Calculated properties

WCl₄(C₂H₄)⁻ + Cl dissociation channel of electron attachment to an isolated WCl₅(C₂H₄) molecule by PBE0-D3(BJ)//ωB97X-D3(BJ) (remark: not checked against measurements) → thermodynamic threshold energy at 0 K -0.67 eV
gas-phase dissociative electron attachment e⁻ + BCl2(OEt) → BCl(OEt) + Cl⁻ by PBE0-D3(BJ)//ωB97X-D3(BJ) (remark: not checked against measurements) → thermodynamic threshold energy at 0 K 1.55 eV
Ru(O)H₂⁺ (rearranged) + O + 2e⁻ channel in the electron ionization of gas-phase RuO₂H₂ by r2SCAN-D4//ωB97X-D3(BJ) (remark: not checked against measurements) → thermodynamic threshold energy at 0 K 13.92 eV
gas-phase dissociative ionization e⁻ + Rh(MeCp) → Rh⁺ + MeCp + 2 e⁻ by B2GP-PLYP-D3(BJ)//ωB97X-D3(BJ) (remark: not checked against measurements; an atom's spin-orbit lowering may be too small) → thermodynamic threshold energy at 0 K 10.54 eV
the gas-phase dissociative electron attachment e⁻ + tmeda → (CH3)2NCHCH2N(CH3)2 + H⁻, parent molecule: tetramethylethylenediamine by PBE0-D3(BJ)//ωB97X-D3(BJ) (remark: not checked against measurements) → thermodynamic threshold energy at 0 K 3.01 eV
gas-phase ion-pair dissociation e⁻ + SO₂Br₂ → SOBr₂⁺ + O⁻ + e⁻ by B2GP-PLYP-D3(BJ)//ωB97X-D3(BJ) (remark: not checked against measurements) → thermodynamic threshold energy at 0 K 12.75 eV
gas-phase dissociative electron attachment e⁻ + InMePh → InPh⁻ + CH3 by PBE0-D3(BJ)//ωB97X-D3(BJ) (remark: not checked against measurements) → thermodynamic threshold energy at 0 K 0.59 eV
gas-phase dissociative electron attachment e⁻ + Se(OEt)2 → Se(OEt) + OEt⁻ by r2SCAN-D4//ωB97X-D3(BJ) (remark: not checked against measurements) → thermodynamic threshold energy at 0 K 0.72 eV